Calculated properties

When the fourth intermediate in the aqueous cleavage of the Si-O bond of SiF3-OSi(OH)3 (a cluster model of SiO2) by acid hydrolysis with H3O⁺ (2 further explicit waters, etchant at 1 mol/L, associative path; at this point: adduct) is calculated with ωB97M-V/SMD//B3LYP-D4, the Si–O(leaving group) Wiberg bond index is 0.27, the IAO-derived charge of the silicon center is 2.00 e and the q<sub>IAO</sub>(leaving O) is -0.83 e. When a Ga atom (bonded to 4 O at 1.83 to 1.91 Å) in Ga-Zn-O in the amorphous phase (Ga:Zn at. ratio 2:1) (no defects, quench #3) is calculated with LAK on r2SCAN geometries (remark: such values missed their lab check; a learned potential made the glass; the sign means little, as η is near 1), the quadrupole interaction constant C_Q of the ⁷¹Ga nucleus is -14.9 MHz. When gaseous SiClBrI2 (name: bromochlorodiiodosilane) is calculated with binary-encounter-Bethe (BEB) theory on G0W0 levels//ωB97X-D3(BJ) (remark: not checked against measurements), the Maxwellian electron-impact ionization rate coefficient at T<sub>e</sub> = 2 eV is 7.8e-16 m³/s, the Maxwellian electron-impact ionization rate coefficient at T<sub>e</sub> = 3 eV is 6.2e-15 m³/s, the Maxwellian electron-impact ionization rate coefficient at T<sub>e</sub> = 5 eV is 3.8e-14 m³/s and the Maxwellian electron-impact ionization rate coefficient at T<sub>e</sub> = 10 eV is 1.8e-13 m³/s. We ran r2SCAN-D4 on a saddle from the learned potential OrbMol-v2 on the insertion reaction IrH(PF<sub>3</sub>)<sub>4</sub> + SiH<sub>2</sub> → Ir(SiH<sub>3</sub>)(PF<sub>3</sub>)<sub>4</sub> in the gas phase (remark: not checked against measurements; DFT didn't confirm this saddle) and found that its saddle-point electronic energy on the singlet PES relative to the reactant asymptote is 6.3 kJ/mol. We ran BEEF-vdW on rev-vdW-DF2 geometries on an ordered monolayer of the carboxylic acid C11H5F17O2 (R-COOH → RCOO* + H*, R = 1H,1H,2H,2H-perfluorodecyl, H* on a surface anion) on adsorbate-free β-phase Ga<sub>2</sub>O<sub>3</sub>(010) (remark: not checked against measurements; the uncoated surface has a lower, rebuilt form; a small difference, which magnifies errors) and found that its differential reaction energy per molecule from 1.46 to 2.91 molecules/nm² (negative = favorable) is -2.6 eV. When gaseous SeO2 (name: selenium dioxide) is calculated with G0W0@ωB97X-D3(BJ)//ωB97X-D3(BJ), the IE of occupied level 1, numbered from the top with degenerate levels merged is 11.8 eV, the IE of occupied level 2, numbered from the top with degenerate levels merged is 12.2 eV, the IE of occupied level 3, numbered from the top with degenerate levels merged is 15.2 eV, the IE of occupied level 4, numbered from the top with degenerate levels merged is 15.4 eV and the IE of occupied level 5, numbered from the top with degenerate levels merged is 15.6 eV. When an O atom (bonded to 1 Ga and 3 Zn; 3.29 Å from the defect) at interstitial H (charge -1; as a hydroxyl; nearest metals Zn at 2.4 Å, Ga at 2.4 Å, Ga at 2.6 Å, Ga at 2.8 Å and Zn at 3.1 Å) in a-InGaZnO (In:Ga:Zn = 1:3:6) is calculated with LAK on r2SCAN geometries (remark: such values missed their lab check; a learned potential made the glass; metals trap two of the electrons, and in HSE06 such forms are almost never as stable as charge +1), the C_Q(¹⁷O) is 2.37 MHz. When the recoil ejection of Ga(NH2) from the surface of GaN(10-10), with one NH2 on each top Ga and one H on each top N (kick along the outward normal to the group Ga(NH2) as a whole, which has 3 Ga-N bonds to the surface and whose Ga lies 2.47 Å below the highest atom, 0.99 nm² cell at 0 K) is calculated with RPBE on r2SCAN geometries (remark: not checked against measurements), the unrelaxed removal energy of neutral Ga(NH<sub>2</sub>) (all atoms fixed) is 5.83 eV. When the reaction Rh(MeCp)(chd)* → Rh(chd)* + (MeCp)* on Rh(211) precovered with 7.9 O per nm² (1.78 nm² cell, chd: 1,3-cyclohexadiene) is calculated with harmonic transition-state theory on rev-vdW-DF2 (remark: this method missed its lab check on clean surfaces' barriers; the layer rearranges into a higher form than its reference, and a lower one may exist; may be too fast, as any rise to the separated fragments isn't counted), the log₁₀ of the reaction probability per gas-surface collision at 300 °C, without blocking by the layer is 0.0. When an excess Ag atom in non-crystalline LaAlO<sub>3</sub> (E<sub>F</sub> at midgap) is calculated with HSE06 on r2SCAN geometries (remark: not checked against measurements; a learned potential made the glass), the preferred charge state is 1 e. We ran r2SCAN molecular dynamics on the recoil ejection of F from the surface of α-Al<sub>2</sub>O<sub>3</sub> (0001) surface after substituting 2 F for O at 0.7 per square nanometre, starting from the bare surface (one trajectory with 14.97 eV imparted along the outward normal to F lying 2.33 Å below the uppermost atom and held to the surface by 3 F-Al bonds, 1.37 nm² surface cell at 0 K) and found that its potential energy gain after 4.42 fs is 0.89 eV, its potential energy gain after 9.07 fs is 3.00 eV, its potential energy gain after 13.37 fs is 5.12 eV, its potential energy gain after 19.34 fs is 5.76 eV, its potential energy gain after 26.07 fs is 5.87 eV and its potential energy gain after 34.82 fs is 6.74 eV. When strontium and hafnium co-doped AlN, hexagonal BN-like polymorph with planarity enforced, 8.33% and 8.33% of cation sites respectively (fully relaxed Al<sub>40</sub>Sr<sub>4</sub>Hf<sub>4</sub>N<sub>48</sub> supercell, one special quasi-random structure) is calculated with HSE06 on r2SCAN+rVV10 geometries (remark: not checked against measurements), the valence band offset relative to the wurtzite phase (anion-aligned) is 0.49 eV and the CBO with respect to the wurtzite phase (anion-aligned, positive if higher than in wurtzite) is 0.30 eV.